At the r2SCAN+rVV10 level, Mo(CO)6 adsorbed on a full inhibitor layer of hexanethiol (bound by HexSH → C6H13S* + ½ H2; 5.6 per nm²), less one molecule per cell, on clean TiN(100) surface (1.78 nm² cell) shows a minimum interatomic distance between C of the adsorbed molecule and H of the inhibitor layer of 2.68 Å, a Mo height of the precursor above the pristine layer's top heavy atom of 2.2 Å and a q_Bader of the adsorbed molecule of -0.02 e.